Relaxed structures from a DFT study of CH3O adsorbed on Ru(10-15) precovered with 1.2 dmpd per nm²

They can include metastable forms and reference structures, such as a clean host or a free molecule. Learned potentials proposed many of the starting structures, and made any amorphous part.

A slab (C15H25ORu100), relaxed in rev-vdW-DF2 with the first 50 atoms held:
141
Lattice="14.2115 0 0 -6.4626 11.9131 0 0 0 25" pbc="T T F"
Ru 7.378 0.919 6
Ru 6.086 3.301 6
Ru 4.793 5.684 6
Ru 3.501 8.067 6
Ru 2.208 10.449 6
Ru 0.273 0.148 6.134
Ru -1.02 2.53 6.134
Ru -2.312 4.913 6.134
Ru -3.605 7.296 6.134
Ru -4.897 9.678 6.134
Ru 4.793 1.058 6.803
Ru 3.501 3.441 6.803
Ru 2.208 5.824 6.803
Ru 0.916 8.206 6.803
Ru -0.377 10.589 6.803
Ru 11.899 0.287 6.937
Ru 10.607 2.67 6.937
Ru 9.314 5.053 6.937
Ru 8.022 7.435 6.937
Ru 6.729 9.818 6.937
Ru 2.208 1.198 7.607
Ru 0.916 3.581 7.607
Ru -0.377 5.963 7.607
Ru -1.669 8.346 7.607
Ru -2.962 10.729 7.607
Ru 9.314 0.427 7.741
Ru 8.022 2.81 7.741
Ru 6.729 5.192 7.741
Ru 5.437 7.575 7.741
Ru 4.144 9.957 7.741
Ru -0.377 1.338 8.411
Ru -1.669 3.72 8.411
Ru -2.962 6.103 8.411
Ru -4.254 8.485 8.411
Ru -5.547 10.868 8.411
Ru 6.729 0.567 8.544
Ru 5.437 2.949 8.544
Ru 4.144 5.332 8.544
Ru 2.852 7.714 8.544
Ru 1.559 10.097 8.544
Ru 11.25 1.477 9.214
Ru 9.957 3.86 9.214
Ru 8.665 6.242 9.214
Ru 7.372 8.625 9.214
Ru 6.08 11.008 9.214
Ru 4.144 0.706 9.348
Ru 2.852 3.089 9.348
Ru 1.559 5.471 9.348
Ru 0.267 7.854 9.348
Ru -1.026 10.237 9.348
Ru 8.673 1.618 10.022
Ru 7.38 4.004 10.018
Ru 6.083 6.391 10.022
Ru 4.795 8.771 10.019
Ru 3.502 11.151 10.017
Ru 1.564 0.852 10.114
Ru 0.273 3.225 10.119
Ru -1.021 5.617 10.12
Ru -2.315 7.998 10.125
Ru -3.605 10.375 10.115
Ru 6.077 1.762 10.773
Ru 4.794 4.138 10.769
Ru 3.492 6.519 10.798
Ru 2.2 8.906 10.793
Ru 0.91 11.289 10.792
Ru 11.887 3.356 10.938
Ru 10.588 5.747 10.944
Ru 13.181 0.971 10.951
Ru 9.291 8.136 10.961
Ru 8.011 10.516 10.954
Ru 3.478 1.892 11.632
Ru 2.174 4.271 11.616
Ru -1.704 11.406 11.622
Ru 10.58 1.11 11.729
Ru 9.273 3.497 11.717
Ru 7.989 5.875 11.717
Ru 0.899 6.649 11.655
Ru 6.707 8.259 11.717
Ru -0.403 9.042 11.656
Ru 5.416 10.657 11.72
Ru 0.86 2.004 12.344
Ru -0.386 4.408 12.314
Ru -1.674 6.808 12.325
Ru -3.009 9.179 12.335
Ru -4.257 11.568 12.312
Ru 7.984 1.242 12.466
Ru 6.71 3.638 12.456
Ru 5.394 6.02 12.465
Ru 4.08 8.374 12.481
Ru 2.787 10.773 12.477
Ru 12.587 2.207 13.118
Ru 11.334 4.564 13.141
Ru 7.454 11.729 13.129
Ru 10.022 6.996 13.175
Ru 1.602 8.582 13.231
Ru 8.683 9.381 13.153
Ru 5.461 1.408 13.294
Ru 4.159 3.814 13.289
Ru 2.878 6.206 13.264
Ru 0.307 10.941 13.259
O 7.563 10.384 14.672
H 5.695 9.437 14.751
C 11.462 3.275 14.943
H 10.467 2.854 15.124
C 9.138 7.543 15.143
C 5.673 0.283 15.161
C 3.322 4.598 15.157
C -2.5 4.676 15.249
H 9.585 5.011 15.229
C 10.547 5.535 15.174
H 8.251 6.906 15.233
C 4.727 2.566 15.307
H 12.28 2.574 15.256
H 7.638 3.036 15.319
H 2.425 3.997 15.347
H 6.7 4.758 15.323
H -0.748 5.993 15.313
C -3.764 6.976 15.315
H -1.716 7.76 15.264
C 5.898 1.704 15.381
H 3.769 2.044 15.416
C 4.638 4.017 15.379
C 6.471 9.854 15.42
H -1.779 11.767 15.356
H 3.207 5.654 15.485
H 9.003 8.563 15.518
H 0.038 11.528 15.483
H -0.418 4.277 15.578
H 5.467 5.979 15.65
H 7.996 1.339 15.651
H -2.961 8.919 15.739
C 7.269 2.144 15.841
C 5.749 4.931 15.842
C -1.143 5.081 15.777
C -2.654 7.866 15.825
H 6.029 10.656 16.031
H 6.843 9.054 16.084
H 7.263 2.354 16.925
H 5.918 4.814 16.927
H -1.191 5.242 16.869
H -2.447 7.652 16.889

A slab (C15H25ORu100), relaxed in rev-vdW-DF2 with the first 50 atoms held:
141
Lattice="14.2115 0 0 -6.4626 11.9131 0 0 0 25" pbc="T T F"
Ru 7.378 0.919 6
Ru 6.086 3.301 6
Ru 4.793 5.684 6
Ru 3.501 8.067 6
Ru 2.208 10.449 6
Ru 0.273 0.148 6.134
Ru -1.02 2.53 6.134
Ru -2.312 4.913 6.134
Ru -3.605 7.296 6.134
Ru -4.897 9.678 6.134
Ru 4.793 1.058 6.803
Ru 3.501 3.441 6.803
Ru 2.208 5.824 6.803
Ru 0.916 8.206 6.803
Ru -0.377 10.589 6.803
Ru 11.899 0.287 6.937
Ru 10.607 2.67 6.937
Ru 9.314 5.053 6.937
Ru 8.022 7.435 6.937
Ru 6.729 9.818 6.937
Ru 2.208 1.198 7.607
Ru 0.916 3.581 7.607
Ru -0.377 5.963 7.607
Ru -1.669 8.346 7.607
Ru -2.962 10.729 7.607
Ru 9.314 0.427 7.741
Ru 8.022 2.81 7.741
Ru 6.729 5.192 7.741
Ru 5.437 7.575 7.741
Ru 4.144 9.957 7.741
Ru -0.377 1.338 8.411
Ru -1.669 3.72 8.411
Ru -2.962 6.103 8.411
Ru -4.254 8.485 8.411
Ru -5.547 10.868 8.411
Ru 6.729 0.567 8.544
Ru 5.437 2.949 8.544
Ru 4.144 5.332 8.544
Ru 2.852 7.714 8.544
Ru 1.559 10.097 8.544
Ru 11.25 1.477 9.214
Ru 9.957 3.86 9.214
Ru 8.665 6.242 9.214
Ru 7.372 8.625 9.214
Ru 6.08 11.008 9.214
Ru 4.144 0.706 9.348
Ru 2.852 3.089 9.348
Ru 1.559 5.471 9.348
Ru 0.267 7.854 9.348
Ru -1.026 10.237 9.348
Ru 8.675 1.624 10.021
Ru 7.373 4.005 10.018
Ru 6.086 6.389 10.016
Ru 4.795 8.769 10.018
Ru 3.502 11.147 10.02
Ru 1.561 0.85 10.113
Ru 0.277 3.23 10.122
Ru -1.02 5.615 10.12
Ru -2.321 7.997 10.124
Ru -3.602 10.375 10.118
Ru 6.081 1.754 10.773
Ru 4.788 4.141 10.793
Ru 3.494 6.52 10.796
Ru 2.198 8.905 10.796
Ru 0.91 11.294 10.77
Ru 13.18 0.969 10.948
Ru 11.89 3.36 10.937
Ru 10.585 5.748 10.942
Ru 9.293 8.137 10.961
Ru 8.012 10.514 10.954
Ru 3.461 1.886 11.621
Ru -0.411 9.026 11.619
Ru -1.691 11.417 11.635
Ru 10.576 1.11 11.726
Ru 9.274 3.496 11.716
Ru 2.191 4.269 11.654
Ru 7.992 5.878 11.719
Ru 0.893 6.658 11.655
Ru 6.711 8.262 11.714
Ru 5.412 10.653 11.721
Ru 0.856 2.002 12.347
Ru -0.384 4.407 12.319
Ru -1.676 6.804 12.326
Ru -3.005 9.179 12.335
Ru -4.258 11.57 12.313
Ru 8 1.256 12.454
Ru 6.687 3.634 12.466
Ru 5.378 5.997 12.48
Ru 4.076 8.384 12.48
Ru 2.818 10.775 12.461
Ru 12.58 2.203 13.116
Ru 11.328 4.56 13.14
Ru 7.453 11.729 13.127
Ru 2.899 6.199 13.234
Ru 10.014 6.991 13.172
Ru 8.679 9.379 13.155
Ru 5.453 1.429 13.295
Ru 4.17 3.822 13.255
Ru 1.599 8.558 13.263
Ru 0.296 10.94 13.292
O 7.557 10.39 14.673
H 5.686 9.451 14.751
C 11.449 3.258 14.937
H 10.456 2.828 15.109
C 9.076 7.504 15.124
C 4.632 2.203 15.169
H 9.544 4.968 15.196
C 10.501 5.504 15.167
H 8.189 6.864 15.177
C 0.574 9.832 15.164
C 6.065 0.188 15.311
H 8.98 0.693 15.253
H 8.01 2.4 15.313
H 12.271 2.566 15.258
C 11.677 4.661 15.254
H -0.788 5.984 15.329
C 10.383 6.941 15.321
H -1.789 7.71 15.311
H 3.741 1.596 15.363
C 5.955 1.638 15.38
H -0.403 9.402 15.404
C 6.46 9.871 15.421
C 0.787 11.259 15.364
H -1.347 11.566 15.443
H 4.508 3.26 15.489
H 8.927 8.518 15.509
H 1.418 9.178 15.475
H 6.766 3.609 15.642
H -0.456 4.276 15.621
H 2.895 10.918 15.592
C 7.06 2.565 15.835
C -1.189 5.077 15.798
H -3.036 8.884 15.762
C 2.163 11.717 15.79
C -2.733 7.83 15.857
H 6.019 10.682 16.023
H 6.823 9.076 16.095
H 8.64 0.025 16.873
H 7.235 2.451 16.92
H -1.253 5.251 16.888
H -2.546 7.616 16.925

A slab (C15H25ORu100), relaxed in rev-vdW-DF2 with the first 50 atoms held:
141
Lattice="14.2115 0 0 -6.4626 11.9131 0 0 0 25" pbc="T T F"
Ru 7.378 0.919 6
Ru 6.086 3.301 6
Ru 4.793 5.684 6
Ru 3.501 8.067 6
Ru 2.208 10.449 6
Ru 0.273 0.148 6.134
Ru -1.02 2.53 6.134
Ru -2.312 4.913 6.134
Ru -3.605 7.296 6.134
Ru -4.897 9.678 6.134
Ru 4.793 1.058 6.803
Ru 3.501 3.441 6.803
Ru 2.208 5.824 6.803
Ru 0.916 8.206 6.803
Ru -0.377 10.589 6.803
Ru 11.899 0.287 6.937
Ru 10.607 2.67 6.937
Ru 9.314 5.053 6.937
Ru 8.022 7.435 6.937
Ru 6.729 9.818 6.937
Ru 2.208 1.198 7.607
Ru 0.916 3.581 7.607
Ru -0.377 5.963 7.607
Ru -1.669 8.346 7.607
Ru -2.962 10.729 7.607
Ru 9.314 0.427 7.741
Ru 8.022 2.81 7.741
Ru 6.729 5.192 7.741
Ru 5.437 7.575 7.741
Ru 4.144 9.957 7.741
Ru -0.377 1.338 8.411
Ru -1.669 3.72 8.411
Ru -2.962 6.103 8.411
Ru -4.254 8.485 8.411
Ru -5.547 10.868 8.411
Ru 6.729 0.567 8.544
Ru 5.437 2.949 8.544
Ru 4.144 5.332 8.544
Ru 2.852 7.714 8.544
Ru 1.559 10.097 8.544
Ru 11.25 1.477 9.214
Ru 9.957 3.86 9.214
Ru 8.665 6.242 9.214
Ru 7.372 8.625 9.214
Ru 6.08 11.008 9.214
Ru 4.144 0.706 9.348
Ru 2.852 3.089 9.348
Ru 1.559 5.471 9.348
Ru 0.267 7.854 9.348
Ru -1.026 10.237 9.348
Ru 8.67 1.619 10.014
Ru 7.379 3.999 10.021
Ru 6.089 6.389 10.022
Ru 4.792 8.772 10.025
Ru 3.503 11.15 10.018
Ru 1.561 0.852 10.114
Ru 0.27 3.225 10.124
Ru -1.023 5.607 10.12
Ru -2.312 8.001 10.122
Ru -3.598 10.374 10.115
Ru 6.078 1.754 10.797
Ru 4.788 4.145 10.771
Ru 3.499 6.517 10.773
Ru 2.198 8.904 10.798
Ru 0.913 11.289 10.793
Ru 11.883 3.36 10.944
Ru 10.589 5.749 10.934
Ru 9.295 8.135 10.944
Ru 13.178 0.975 10.958
Ru 8.011 10.516 10.951
Ru 3.466 1.878 11.618
Ru 2.186 4.272 11.631
Ru 0.878 6.65 11.618
Ru 10.584 1.115 11.715
Ru 9.282 3.486 11.718
Ru 7.987 5.879 11.725
Ru 6.707 8.258 11.728
Ru -0.397 9.032 11.656
Ru 5.413 10.651 11.72
Ru -1.691 11.418 11.655
Ru 0.886 2.008 12.333
Ru -0.379 4.42 12.325
Ru -1.694 6.804 12.32
Ru -3.029 9.162 12.348
Ru -4.254 11.569 12.311
Ru 7.958 1.243 12.481
Ru 6.691 3.622 12.466
Ru 5.416 6.022 12.457
Ru 4.094 8.395 12.471
Ru 2.794 10.758 12.481
Ru 11.281 4.627 13.138
Ru 9.984 6.961 13.113
Ru 8.726 9.388 13.126
Ru 7.447 11.706 13.149
Ru 12.615 2.204 13.176
Ru 0.314 10.959 13.227
Ru 5.479 1.406 13.262
Ru 4.166 3.784 13.291
Ru 2.866 6.192 13.302
Ru 1.592 8.582 13.262
O 7.782 10.287 14.712
H 5.907 9.38 14.835
C 10.138 5.365 14.895
H 9.249 4.733 14.991
C 12.576 1.155 15.145
C 4.403 2.626 15.14
H 11.575 0.717 15.209
H 10.63 2.841 15.154
C 11.576 3.397 15.158
H 9.945 6.419 15.23
C 2.009 6.918 15.175
H 3.422 2.18 15.34
C 12.753 2.567 15.324
H 0.259 3.911 15.252
C 11.439 4.835 15.269
C 3.427 4.889 15.308
H 6.337 5.4 15.324
H 1.111 6.317 15.339
C 4.61 4.047 15.38
H 2.477 4.349 15.403
C 3.318 6.336 15.41
H 5.367 7.103 15.429
H 13.38 0.519 15.529
H 5.241 1.966 15.459
H -0.752 5.622 15.492
H 1.885 7.968 15.512
C 6.747 9.686 15.483
H 6.712 3.704 15.642
H -2.043 6.81 15.692
H 0.616 2.259 15.777
C -0.128 3.067 15.841
C 5.977 4.5 15.839
H 4.108 8.284 15.81
C -1.761 5.766 15.89
C 4.407 7.234 15.94
H 7.147 8.801 16.005
H 6.382 10.409 16.234
H -0.209 3.385 16.895
H 5.973 4.7 16.926
H -1.723 5.617 16.985
H 4.56 7.052 17.019

A slab (C15H25ORu100), relaxed in rev-vdW-DF2 with the first 50 atoms held:
141
Lattice="14.2115 0 0 -6.4626 11.9131 0 0 0 25" pbc="T T F"
Ru 7.378 0.919 6
Ru 6.086 3.301 6
Ru 4.793 5.684 6
Ru 3.501 8.067 6
Ru 2.208 10.449 6
Ru 0.273 0.148 6.134
Ru -1.02 2.53 6.134
Ru -2.312 4.913 6.134
Ru -3.605 7.296 6.134
Ru -4.897 9.678 6.134
Ru 4.793 1.058 6.803
Ru 3.501 3.441 6.803
Ru 2.208 5.824 6.803
Ru 0.916 8.206 6.803
Ru -0.377 10.589 6.803
Ru 11.899 0.287 6.937
Ru 10.607 2.67 6.937
Ru 9.314 5.053 6.937
Ru 8.022 7.435 6.937
Ru 6.729 9.818 6.937
Ru 2.208 1.198 7.607
Ru 0.916 3.581 7.607
Ru -0.377 5.963 7.607
Ru -1.669 8.346 7.607
Ru -2.962 10.729 7.607
Ru 9.314 0.427 7.741
Ru 8.022 2.81 7.741
Ru 6.729 5.192 7.741
Ru 5.437 7.575 7.741
Ru 4.144 9.957 7.741
Ru -0.377 1.338 8.411
Ru -1.669 3.72 8.411
Ru -2.962 6.103 8.411
Ru -4.254 8.485 8.411
Ru -5.547 10.868 8.411
Ru 6.729 0.567 8.544
Ru 5.437 2.949 8.544
Ru 4.144 5.332 8.544
Ru 2.852 7.714 8.544
Ru 1.559 10.097 8.544
Ru 11.25 1.477 9.214
Ru 9.957 3.86 9.214
Ru 8.665 6.242 9.214
Ru 7.372 8.625 9.214
Ru 6.08 11.008 9.214
Ru 4.144 0.706 9.348
Ru 2.852 3.089 9.348
Ru 1.559 5.471 9.348
Ru 0.267 7.854 9.348
Ru -1.026 10.237 9.348
Ru 8.663 1.62 10.021
Ru 7.377 4.004 10.018
Ru 6.091 6.387 10.016
Ru 4.796 8.767 10.019
Ru 3.506 11.151 10.021
Ru 1.566 0.848 10.12
Ru 0.27 3.232 10.116
Ru -1.024 5.61 10.115
Ru -2.309 7.996 10.12
Ru -3.606 10.375 10.122
Ru 6.074 1.743 10.799
Ru 4.78 4.141 10.798
Ru 3.501 6.523 10.783
Ru 2.199 8.91 10.776
Ru 0.916 11.283 10.769
Ru 13.181 0.979 10.935
Ru 11.886 3.362 10.93
Ru 10.588 5.75 10.939
Ru 9.299 8.13 10.95
Ru 8.004 10.507 10.949
Ru 3.476 1.88 11.618
Ru 0.883 6.644 11.618
Ru -0.4 9.049 11.643
Ru -1.703 11.42 11.631
Ru 10.568 1.111 11.713
Ru 9.276 3.484 11.723
Ru 2.188 4.263 11.653
Ru 7.988 5.876 11.738
Ru 6.706 8.26 11.742
Ru 5.405 10.641 11.733
Ru 0.896 2.023 12.319
Ru -0.381 4.422 12.322
Ru -1.687 6.8 12.318
Ru -3.006 9.157 12.344
Ru -4.311 11.548 12.343
Ru 7.957 1.251 12.481
Ru 6.708 3.628 12.459
Ru 5.392 5.996 12.475
Ru 4.117 8.407 12.456
Ru 2.834 10.776 12.456
Ru 12.611 2.191 13.14
Ru 11.299 4.611 13.136
Ru 10 6.962 13.116
Ru 8.717 9.353 13.093
Ru 7.403 11.733 13.112
Ru 5.476 1.374 13.3
Ru 4.13 3.888 13.287
Ru 2.912 6.14 13.251
Ru 1.593 8.532 13.296
Ru 0.299 10.976 13.316
O 4.553 2.556 14.764
H 11.541 0.566 15.048
C 12.553 0.977 14.973
H 2.758 1.492 14.982
C 10.264 5.301 14.962
H 10.662 2.745 15.124
C 11.632 3.257 15.141
H 9.352 4.703 15.069
C 2.004 7.279 15.093
H 13.331 0.268 15.332
C 12.78 2.376 15.283
C 11.553 4.702 15.268
H 10.132 6.351 15.311
C 1.012 9.505 15.326
H 3.89 10.106 15.285
C -0.466 11.477 15.312
H 2.884 11.801 15.324
H 0.384 3.604 15.374
H -0.587 5.369 15.394
H 2.871 6.629 15.38
H 1.044 6.831 15.37
C 2.209 8.699 15.353
H -1.334 10.819 15.437
C 0.867 10.95 15.425
H 4.335 8.407 15.455
H 0.073 8.952 15.459
C 3.5 2.041 15.589
H -1.802 6.633 15.645
H 5.851 0.581 15.688
H 8.078 1.01 15.823
C -1.568 5.575 15.84
C 3.589 9.162 15.753
H 0.575 1.919 15.869
C -0.111 2.777 15.9
C 1.958 11.881 15.907
H 3.008 2.881 16.104
H 3.934 1.363 16.343
H 3.647 9.285 16.85
H -1.488 5.432 16.933
H -0.25 3.07 16.956
H 2.197 11.678 16.966
